{"compound": "isolated slab with 6 metal-atom layers built from bulk ferroelectric Pca21 ZrO₂ in the (100) orientation", "system": "1×2 surface cell, polar axis c, bare, 1 Al and 1 F replacing Zr and O respectively per 51 Å² cell, dopants one cation layer beneath the surface", "method": "r2SCAN on r2SCAN+rVV10 geometries", "remark": "the same calculation in r2SCAN+rVV10 missed its lab check; the doped film is only metastable with the dopants in the middle", "segregation energy from the film's middle (negative if favorable) [eV per Al]": -0.512}